Simulation summary

We ran DFT-r2SCAN on Nb15CrC16 in Im-3m and found that its net magnetic moment is 0.00 μB per atom.
We ran r2SCAN+rVV10 on MnO2 in Pnma and found that its net magnetic moment is 0.00 μB per atom.
When aluminum antimonate in P2/c is calculated with DFT-r2SCAN, the net magnetic moment is 0.00 μB per atom.
We ran DFT-r2SCAN on ScCu14Al in P4/mmm and found that its net magnetic moment is 0.00 μB per atom.
We ran DFT-r2SCAN on Th5Sn3 in P63/mcm and found that its net magnetic moment is 0.00 μB per atom.
When CaY8Bi7Te24 in R3m is calculated with DFT-r2SCAN, the net magnetic moment is 0.00 μB per atom.
We ran r2SCAN+rVV10 on ordered Cd0.25Zn0.75Te in I-42m and found that its net magnetic moment is 0.00 μB per atom.
When TiTa15Pt16Ga16 in I-43m is calculated with DFT-PBEsol, the net magnetic moment is 0.00 μB per atom.